DFT results

[PET-MAD-S 1.6 (machine-learned potential)] rhombohedral Rb₃NbSeTe₃ in R3m, (0001) plane strained biaxially by -1.2%: average volume per atom = 41.1 Å³/atom
[PET-OMAD-S (machine-learned potential)] tetragonal HfTaGe in P4/nmm: average volume per atom = 17.9 Å³/atom
[DFT-PBEsol] monoclinic Na₂Hf₂O₅ in C2/m: average volume per atom = 16.5 Å³/atom
[GFN1-xTB (tight binding)] 2H-NbS₂ (remark: doubtful: it relaxed to a cell whose proportions differ from the given one's by over 8%): average volume per atom = 15.6 Å³/atom